{"compound": "AgInCl4", "space_group": "C2/m", "system": "-1.5% biaxial strain in the (100) plane", "method": "PET-OMAD-S+D3(BJ) (machine-learned potential)", "wavenumber of the lowest-lying optical phonon at the Brillouin zone centre (negative if imaginary) [1/cm]": 38.99}